| formula | system | functional | remark | lower limit of log10 r_uptake(Mo(110)) − log10 r_uptake(Ta₂O₅) at 150 °C | lower limit of log10 r_uptake(Mo(110)) − log10 r_uptake(Ta₂O₅) at 250 °C | lower limit of log10 r_uptake(Mo(110)) − log10 r_uptake(Ta₂O₅) at 350 °C | log10(uptake rate on Mo(110) / uptake rate on Ta₂O₅) at 150 °C, upper limit | log10(uptake rate on Mo(110) / uptake rate on Ta₂O₅) at 250 °C, upper limit | log10(uptake rate on Mo(110) / uptake rate on Ta₂O₅) at 350 °C, upper limit |
|---|---|---|---|---|---|---|---|---|---|
| bare Mo(110) surface relative to amorphous Ta₂O₅ with 4.7 OH nm⁻² | initial uptake of tricarbonyl(cycloheptatriene)molybdenum with no inhibitor, partial pressure of the precursor: 10 Pa | transition-state theory on optB88-vdW//r2SCAN+rVV10 (no better than guessing on published processes) | r2SCAN+rVV10 missed its lab check on sticking probabilities; first steps on ideal surfaces, not a film's selectivity; one patch of a glass that a learned potential made; the limits are for a further step that takes 1 s or no time; the slab has a lower form; this approach missed its lab check on selectivity; uptake on Mo(110) may be too high | 0.0 | 4.5 | 4.7 | 7.7 | 8.2 | 7.9 |